Simulation summary

Compound, Space group, System, Method, Remark, "Mode I critical stress intensity factor from the Griffith criterion, minimized over crack-front directions [MPa m^0.5]", Maximum Griffith mode-I fracture toughness over crack-front directions [MPa m^0.5]
TiSi2, Cmcm, "cleavage on the (110) plane, C49 structure, axes a < c < b", r2SCAN meta-GGA, this method missed its lab check; r2SCAN probably overstates the clean faces' magnetism; leaves out plastic flow and lattice trapping, 1.02, 1.07
tetragonal dititanium nitride (Ti2N), "P42/mnm, no. 136", "cleavage fracture on (001) planes, anti-rutile-type structure", r2SCAN meta-GGA, this method missed its lab check; r2SCAN probably overstates the clean faces' magnetism; leaves out plastic flow and lattice trapping, 1.52, 1.54